formula; system; theory; remark; Ti 2p3/2 binding energy shift relative to the substrate peak [eV]
bare (100) face of TiN; "surface Ti atom (bonded to 5 N, and to Ga of the adsorbate; 0.1 Å below the adsorbate-free surface's top heavy atom) beside the adsorbed product of the step GaEt3 → GaEt2* + Et*, θ = 0.86 nm⁻²"; PBEsol ΔSCF on r2SCAN+rVV10 geometries; "its lab check passed, but had no case like this; the product may have lower forms"; -0.18
hydroxylated anatase TiO2(001), with 4.7 terminal OH per nm²; "surface Ti atom (bonded to 5 O, and to O of the adsorbate; 1.5 Å below the adsorbate-free surface's top heavy atom) beside the adsorbed product of the step O-H* + Ti(OEt)4 → O-Ti(OEt)3* + EtOH, coverage 0.78 per nm²"; PBEsol ΔSCF on r2SCAN+rVV10 geometries; "its lab check passed, but had no case like this; the real surface's full reconstruction is left out; the product may have lower forms; less sure for a transition metal in a compound"; -0.14